Simulation summary

r²SCAN+rVV10 gives strontium selenite (space group P21/m) a B_0 of 63 GPa.